Calculated properties

RPBE gives diffusion of the pair of substitutional Ag and a vacancy on Si sites along the (112)[1-10] symmetric tilt grain boundary in C11b WSi2 (remark: not checked against measurements) a segregation energy relative to the same defect in bulk WSi2 (negative = favourable) of -2.32 eV.